Calculated properties

compound & symmetry & case & functional & remark & result \\
\hline
bcc Mo(110) / 1 atomic plane of bcc Ta(110) / bcc Mo(110) junction & - & listed from the bottom up, strained by up to 3.1%, close-packed rows parallel & PBEsol & the same calculation in r2SCAN missed its lab check; an idealized interface & work of adhesion between the tantalum and the upper molybdenum 6.24 J/m² \\
Ge(111) surface with each topmost Ge atom bonded to one H atom & - & etch step (*Ge)3GeH + CF2(g) → (*Ge)2GeH-CF2-*Ge (CF2 inserting into the Ge-Ge back bond), 1.25 nm² cell & transition-state theory on HSE06-D3(BJ)//r2SCAN+rVV10 with a ωB97M-V cluster correction & r2SCAN+rVV10 missed its lab check on barriers & log₁₀ of the barrier-crossing rate (s⁻¹ per free site) from the gas phase at 25 °C and 1 Torr -19.2; log₁₀ of the barrier-crossing rate (s⁻¹ per free site) from the gas phase at 250 °C and 1 Torr -10.4; log₁₀ of the barrier-crossing rate (s⁻¹ per free site) from the gas phase at 600 °C and 1 Torr -5.6; log10 of the rate constant in s⁻¹ for passage from the adsorbed state through the TS at 25 °C -10.7 \\
gaseous SiEt(OMe) & - & name: ethyl(methoxo)silicon & ωB97M-V//ωB97X-D3(BJ) & - & Si 3p component of the MO hosting the attached electron after geometry relaxation of the anion 84 %; O 2p component of the MO hosting the attached electron after geometry relaxation of the anion 6 %; fraction of the excess-electron orbital not spanned by the occupied free-atom shells at the anion equilibrium geometry 5 %; r$_{rms}$ (added-electron orbital, anion at its optimized geometry) 2.4 Å \\
amorphous HfO2 with 6.7 OH per nm² & - & full inhibitor layer of pentanenitrile (bound by BuCN + H* → C5H10N*), 1.19 nm² cell, 3.3 molecules per nm² & r2SCAN+rVV10 & one patch of a glass that a learned potential made; this layer may not form & mean d_C-Hf at the adsorbate-surface interface 2.64 Å; mean d_C-O at the adsorbate-surface interface 1.29 Å; mean d_N-Hf at the adsorbate-surface interface 2.26 Å; Bader charge of the largest adsorbed moiety of a molecule, averaged over the molecules 0.56 e; dipole moment change per cell with respect to the uninhibited surface (positive end outward = positive) 0.41 e Å \\
the reaction HCOOH* → COOH* + H* on Mo(110) precovered with 5.3 Br per nm² & - & 1.12 nm² cell & rev-vdW-DF2 & this method missed its lab check on clean surfaces' barriers; the barrier may be too high, as the path starts above the reactants' lowest state; the layer rearranges into a higher form than its reference, and a lower one may exist; any barrier to entering the layer is left out & apparent activation barrier, referenced to the gas-phase reactant -0.64 eV \\
gaseous HN3 & - & name: hydrazoic acid & ωB97X-D3(BJ) & - & least positive Hirshfeld partial charge on a single nitrogen atom bearing no hydrogen -0.09 e; maximum partial charge (Hirshfeld) on one N with no bonded H neighbors 0.16 e; net Hirshfeld charge on the NH fragment -0.07 e \\
conversion of adsorbed Al(CH$_{3}$)$_{3}$ and adsorbed ScCl$_{3}$ into adsorbed Al(CH$_{3}$)$_{3}$Cl and adsorbed ScCl$_{2}$ on Al/Sc-terminated Al$_{3}$Sc(111) & - & - & rev-vdW-DF2 & this method puts whole depositions too far uphill; an adsorbate has partly split & reaction energy relative to isolated adsorbed species, without coadsorbate interactions 1.05 eV \\
bare monoclinic WO3(001) & - & ordered monolayer of the thiol C6H5F9S (R-SH → RS* + H*, R = 1H,1H,2H,2H-perfluorohexyl, H* on a surface anion), 1.84 molecules per nm², 1 per cell & rev-vdW-DF2 & protons moved, so the layer isn't quite the equation's product & number of gauche defects in the chains 0 per cell; average number of molecule–surface bonds 1 per molecule; d(S_mol–W_surf) 2.84 Å \\
amorphous In-Ga-Zn oxide (In:Ga:Zn = 5:1:6) & - & Zn atom (bonded to 4 O; 3.58 Å from the defect) at an O vacancy holding one H (charge -1; as H on metal; the missing O was bonded to 1 In, 1 Ga and 2 Zn; nearest metals Zn at 2.0 Å, In at 2.1 Å, Zn at 2.3 Å, Ga at 2.4 Å and Zn at 2.9 Å) & r2SCAN & such values missed their lab check; a learned potential made the glass; it may ionize in a larger cell; metals trap two of the electrons, and in HSE06 such forms are almost never as stable as charge +1; the sign means little, as η is near 1 & ⁶⁷Zn quadrupolar coupling constant C_Q 10.2 MHz; quadrupole asymmetry parameter η 0.93 \\
Si(100)-(2×1), with one H on each dimer atom & - & reaction Si-H* + Ru(tmm)(CO)3 → Si-Ru(CO)3(tmm·H)* (Ru(tmm)(CO)3 = tricarbonyl(trimethylenemethane)ruthenium), 1.18 nm² cell, gas at 10 Pa & transition-state theory on rev-vdW-DF2//r2SCAN+rVV10 & this method missed its lab check on sticking probabilities; from a constrained structure, not a true saddle; with estimated vibrations & activation energy of the reaction from the adsorbed state, from the local Arrhenius slope at 250 °C 1.45 eV; log10 of the rate constant from the adsorbed state in s⁻¹ at 250 °C -0.2; lg(k$_{rev}$/s⁻¹), T = 250 °C -1.5; log10 of the gross forward rate per site in s⁻¹ at 250 °C, not corrected for the reverse reaction -10.7 \\
vanadium–vacancy pair, with V substituting for Mo and the vacancy on the Se sublattice, in free-standing single-layer 2H-MoSe$_{2}$ & - & - & rev-vdW-DF2 & not checked against measurements & association energy for neutral defects (isolated defects minus complex) 0.12 eV \\
SiH$_{2}$N(C(CH$_{3}$)(NCH$_{3}$))(CH$_{3}$) adsorbate on the Ru(0001) slab & - & - & rev-vdW-DF2 & some starts fell apart, so it may be short-lived & minimum bond length from adsorbed-species nitrogen to surface ruthenium 2.15 Å; minimum bond length from adsorbed-species carbon to surface ruthenium 2.16 Å; minimum bond length from adsorbed-species silicon to surface ruthenium 2.34 Å; minimum bond length from adsorbed-species hydrogen to surface ruthenium 1.70 Å; length of the longest C-N bond within the adsorbed species 1.48 Å; C–C bond distance in the adsorbate 1.52 Å \\
decomposition of surface-bound CH$_{3}$NH$_{2}$ to surface-bound CH$_{3}$ and NH$_{2}$ on silicon-terminated tetragonal WSi$_{2}$(112) & - & - & harmonic transition-state theory on optB88-vdW//rev-vdW-DF2 & the same calculation in rev-vdW-DF2 missed its lab check on barriers & log10 k$_{fwd}$ (s⁻¹) at 200 °C -2.3; log10 k$_{fwd}$ (s⁻¹) at 300 °C 0.4; log10 k$_{fwd}$ (s⁻¹) at 400 °C 2.2; log10 of the backward rate constant in site⁻¹ s⁻¹ at 300 °C and unit coverages -13.3; log10 of the reaction probability per incident gas molecule at 300 °C -5.9 \\
zincblende GaAs & F-43m, #216 & pair made of O incorporated on the As sublattice and a Ga vacancy defect, charge 0, spin 1, about Cs symmetry, nucleus: As with 4 Ga at 2.45 to 2.48 Å, 4.13 Å from the atom with the most spin, mean of 2 alike & DD-PBE0 on HSE06 geometries & - & ⁷⁵As nuclear quadrupole coupling constant 14.2 MHz; N↑ − N↓ in the atom's Voronoi cell 0.039 electrons \\
amorphous InGaZnO$_{4}$ quenched at 270 K/ps & - & Ga atom (bonded to 4 O; 3.49 Å from the defect) at an O vacancy (charge +2; the missing O was bonded to 2 In and 2 Zn; nearest metals In at 2.4 Å, Zn at 2.4 Å, In at 2.4 Å, Zn at 2.5 Å and Zn at 3.2 Å) & LAK on r2SCAN geometries & such values missed their lab check; a learned potential made the glass & ⁷¹Ga NMR quadrupolar coupling parameter C_Q 21.7 MHz \\
shorted capacitor of polar (Pca21) Hf0.5Zr0.5O2 (001) on W(110) and under Mo(110) & - & 8 cation planes thick, ordered alloy, bcc W and bcc Mo strained to fit the film, abrupt single-domain model, polarization counted from cubic fluorite, polarized away from the top interface, planes counted from the interface that the polarization points away from & r2SCAN+rVV10 & not checked against measurements & Fermi-level density of states of cation layer 7 0.0080 per eV per cation; Fermi-level density of states of cation layer 8 0.19 per eV per cation \\
a single Cr adatom on Ir(111) & - & - & r2SCAN+rVV10 & - & nearest-neighbor Ir distance at the lowest-energy site 2.52 Å; height above the topmost atom of the clean surface at the most stable adsorption site 1.97 Å; QTAIM (Bader) charge at the minimum-energy site 0.85 e; adatom spin moment magnitude (Hirshfeld) at the preferred adsorption site 3.86 μB; energy in the hcp hollow less that in the fcc hollow -0.069 eV \\
cubic GaP & F-43m, #216 & Ge substituting for Ga at the (110) antiphase boundary, after sliding sideways from the ideal structure, charge +1 & PBEsol on rescaled r2SCAN geometries (VASP) & not checked against measurements; the reference site may not be converged & segregation energy at the site closest to the fault plane (negative = bound) -0.340 eV \\
CCHCHCHCCHCHC(a) → CHCHCHC(a) + CCHCHC(a) on nitrogen-precovered rhodium (111) at 4.0 N nm⁻² & - & 1.01 nm² cell & r2SCAN+rVV10//rev-vdW-DF2 & not checked against measurements; the layer rearranges into a higher form than its reference, and a lower one may exist; the slab's lower magnetic state isn't used & reaction energy relative to isolated adsorbed species, without coadsorbate interactions 0.55 eV \\
alpha-Al$_{2}$O$_{3}$ & R-3c, #167 & S incorporated on the O sublattice, neutral, 1e20 defects/cm³, averaged over directions & HSE06 (partly with r2SCAN force constants) + T-matrix and Boltzmann transport & the same calculation in r2SCAN missed its lab check & κ$_{L}$ reduction at 300 K 14 %; increase in inverse thermal conductivity at 300 K 4.5 m K/kW \\
zincblende Si$_{0.5}$Ge$_{0.5}$ & - & pair made of a F interstitial defect and an O interstitial defect, an ordered alloy, charge -1, atom: F with 1 Si at 1.78 Å, part of the defect & HSE06 ΔSCF on r2SCAN geometries & such values missed their lab check, which had only other elements; one k-point can split like atoms by about 0.3 eV & F 1s XPS chemical shift vs. interstitial F (q = -1) 0.41 eV \\
gas-phase dissociative ionization e⁻ + HfCl2(NMe2) → HfCl2 + NMe2⁺ + 2 e⁻ & - & - & ωB97M-V//ωB97X-D3(BJ) & not checked against measurements; a ground state's spin is unsure; the ion is taken intact, though it has a lower isomer & thermochemical onset at 0 K 12.76 eV \\
Σ49 (9-14)[11-2] symmetric tilt grain boundary in bcc Nb & - & - & RPBE & the same calculation in r2SCAN missed its lab check; a lower structure may exist; may depend on the cell's size & grain boundary energy 1.280 J/m² \\
gas-phase reaction S(NEtMe)2 → SH(NEtMe) + MeN=CHMe & - & - & r2SCAN-D4//PBE0-D3(BJ) & not checked against measurements & H$_{TS}$ − H$_{reactants}$ at 298 K, single step 351.9 kJ/mol \\
monoclinic ZrO$_{2}$ (space group P21/c) with 6.25% Ge on the cation sublattice, the dopants stacked plane by plane in adjacent cation planes perpendicular to the c axis of the polar phase & - & stress-free, Zr30Ge2O64 cell & r2SCAN+rVV10 & not checked against measurements & relative energy with respect to the ferroelectric Pca2_1 phase -29.0 meV per formula unit \\
methylated amorphous SiO2 (a model of SiOCH), with 2.8 Si-CH3 and 1.4 OH per nm² & - & reaction OH* + OctPO3H2 → C8H18O3P* + H2O (OctPO3H2 = octylphosphonic acid), 2.90 nm² cell, gas at 10 Pa & transition-state theory on r2SCAN+rVV10 & not checked against measurements; one patch of a glass that a learned potential made; the slab may have a lower form & activation energy from the local Arrhenius slope for gaseous product desorption at 250 °C 0.40 eV; log10 of the attempt frequency for desorption of the volatile product in s⁻¹ at 250 °C 15.1; log10 of the first-order rate constant for desorption of the gaseous product in s⁻¹ at 250 °C 11.2 \\
gas-phase reaction Al(NHtBu)3 → Al(NHtBu)2 + NHtBu & - & - & a collision-limit estimate on ωB97M-V//PBE0-D3(BJ) & not checked against measurements & log10 of the upper limit to the high-pressure-limit rate constant (s⁻¹) at 200 °C -25.6; log10 of the upper limit to the high-pressure-limit rate constant (s⁻¹) at 300 °C -17.4; log10 of the upper limit to the high-pressure-limit rate constant (s⁻¹) at 400 °C -11.6 \\
adsorbate-free In$_{2}$O$_{3}$(111) (bixbyite) & - & reaction In* + iPrOH(g) → In(OiPr)* + H* (on O) at a top In atom (originally bonded to 5 O), 1.78 nm² cell & HSE06-D3(BJ)//r2SCAN+rVV10 & not checked against measurements; a state may be metastable & reaction energy of the ligand uptake step -0.83 eV \\
normal Si-O bond near the interface of a-SiO$_{2}$ on a-InGaZnO$_{4}$ & - & 0.1 Å into the amorphous InGaZnO4 from interface 2, total charge 0, reaction: Si-O + H2O → Si-OH + H-O & r2SCAN+rVV10 + transition-state theory with a kT/h prefactor & one path at one site in one model; the products have a lower arrangement; not checked against measurements & log10(k$_{reverse}$ [s⁻¹]) at 125 °C, incl. ZPE 1.1; log10(k$_{reverse}$ [s⁻¹]) at 400 °C, incl. ZPE 6.2 \\
individual rhodium atom on otherwise adsorbate-free W$_{2}$N(001) with a tetragonal β-Mo$_{2}$N-type lattice & - & - & transition-state theory on r2SCAN+rVV10 with rev-vdW-DF2's prefactor & this method missed its lab check on barriers; the slab's magnetism may be an artefact; the surface is metastable, as it has a lower form & single-path hopping rate in the second most favourable direction at 25 °C 3.4e-08 s⁻¹; single-path hopping rate in the second most favourable direction at 100 °C 0.00028 s⁻¹; single-path hopping rate in the second most favourable direction at 250 °C 8.2 s⁻¹; single-path hopping rate in the second most favourable direction at 400 °C 2500 s⁻¹ \\
substrate-free Hf$_{0.5}$Zr$_{0.5}$O$_{2}$ film 2 cation layers thick, cut parallel to the (001) plane of the monoclinic P21/c crystal & - & Hf and Zr in alternate planes, in-plane lattice relaxed, with areas as cut, bare & HSE06 on r2SCAN+rVV10 geometries & not checked against measurements; the film left that phase as it relaxed, and what it became depends on the search & slab energy in excess of the bulk crystal divided by the total area of both surfaces 0.708 J/m²; energy with respect to the bulk monoclinic (P21/c) phase 587.8 meV per cation; abs. face-to-face vacuum-level offset 0.00 eV \\
RuH$_{2}$(PF$_{3}$)$_{3}$(a) → RuH$_{2}$(PF$_{3}$)$_{2}$(a) + PF$_{3}$(a) at the Al-terminated RuAl(100) surface & - & - & optB88-vdW//rev-vdW-DF2 & this method puts whole depositions too far uphill; an adsorbate has partly split & reaction energy relative to isolated adsorbed species, without coadsorbate interactions -2.57 eV \\